* Ti(0001) with 0.8 I per nm² on its terrace, etch step *Ti + *I → TiI(g) (the Ti is an adatom, and takes I from the terrace), 1.19 nm² cell: r2SCAN+rVV10 (remark: r2SCAN+rVV10's magnetism here may be an artefact) Ti-I distance at the transition state (a bond that the reaction forms) 3.80 Å, Ti-I distance at the transition state (a bond that the reaction breaks, shorter of two) 2.83 Å, Ti-I distance at the transition state (a bond that the reaction breaks, longer of two) 3.29 Å, lower bound on the transition state's imaginary frequency 30 cm-1